Simulation summary

At the PW91 level, WSiC2 (space group Pm) (+0.5% uniaxial strain along [010]) shows a DOS within ~0.4 eV of EF of 0.358 states/eV per atom.